Calculations on CsLuTi2O6 in Amm2, no. 38 with GGA-PBEsol yield an electron band mass of 1.32 mₑ.
Calculations on PbH2 in P41212, no. 92 with LAK yield an electron band mass of 0.46 mₑ.
With GGA-PBE, we obtain for In4Ga3AlN8 in P-4 an electron band mass of 0.07 mₑ.
With rSCAN, we obtain for monoclinic SrC2 (under uniaxial strain of -2% in the [001] direction) an electron band mass of 0.51 mₑ.
With PBE+U, we obtain for Pb3ZrTi2O9 in P4mm, no. 99 an electron band mass of 1.09 mₑ.
Calculations on ZrPtS4 in P2/m, no. 10 (biaxial ε_∥ = -4.5%, (100) plane) with PBE+D3(BJ) (remark: doubtful: the gap is so narrow that the bands may be inverted) yield an electron band mass of 0.63 mₑ.
With GFN1-xTB (tight binding), we obtain for SnSi5C6 in R3, no. 146 an electron band mass of 0.62 mₑ.
With GGA-PBE, we obtain for Cd7S6Se in R3m, no. 160 (biaxial ε_∥ = -0.5%, (0001) plane) an electron band mass of 0.10 mₑ.
Calculations on ordered Hf0.75Ti0.25O2 in P-43m, no. 215 with GGA-PBE yield an electron band mass of 2.22 mₑ.
With r²SCAN, we obtain for SrAl2TiO6 in R32, no. 155 an electron band mass of 1.51 mₑ.
Calculations on Ti4Pt3NiGe4 in R3m, no. 160 (under biaxial strain of +3% in the (0001) plane, other dimensions fixed) with r²SCAN (remark: doubtful) yield an electron band mass of 2.47 mₑ.
Calculations on Na3V6N11 in P4bm with r2SCAN+D3(BJ) yield an electron band mass of 1.59 mₑ.
Calculations on Pb2ZrSnO6 in I4mm, no. 107 (same cell size and shape as Pb2ZrTiO6) with vdW-DF-cx yield an electron band mass of 0.30 mₑ.
Calculations on CaAl2ZrO6 in P4/mmm, no. 123 with PW91 yield an electron band mass of 0.62 mₑ.
With GGA-PBE, we obtain for alpha-cristobalite-like CO2 (under uniaxial strain of +1% in the [001] direction) an electron band mass of 1.02 mₑ.
Calculations on Li4TeSeO8 in Amm2, no. 38 (biaxial ε_∥ = -1.5%, (001) plane) with SCAN yield an electron band mass of 0.71 mₑ.
Calculations on GaAlAsSb in R3m, no. 160 (biaxial ε_∥ = +3%, (0001) plane) with GGA-PBEsol (remark: doubtful: the gap is so narrow that the bands may be inverted) yield an electron band mass of 0.11 mₑ.
Calculations on GeSi2N4 in P21/m, no. 11 (biaxial ε_∥ = +1%, (010) plane) with GGA-PBEsol yield an electron band mass of 0.43 mₑ.
Calculations on Al3PAs2 in Cmc21 (+1.5% uniaxial strain along [010]) with rSCAN yield an electron band mass of 0.32 mₑ.
With GGA-PBE, we obtain for Li4LaNbN4 in P2/m, no. 10 an electron band mass of 0.53 mₑ.
With GGA-PBEsol, we obtain for In2O3 in Pbca, no. 61 (applied [100]–[001] shear of +0.75%) an electron band mass of 0.15 mₑ. As measured, unstrained In2O3 (Ia-3) has an electron mass of 0.3 m_e (crystalline).
Calculations on Rb4ZnPAs in R3m with revPBE+D3(BJ) yield an electron band mass of 0.26 mₑ.
Calculations on InAlN2 in P3m1 with r²SCAN yield an electron band mass of 0.17 mₑ.
With GGA-PBE, we obtain for LiAg3O2 in Ibam (+1.12% shear strain between [010] and [001]) an electron band mass of 1.40 mₑ.